Computed values

Q: What does MACE-MPA-0 (machine-learned potential) give for cubic BaSrFeBiSe6 [F-43m]?
A: The E_form is -0.75 eV/atom.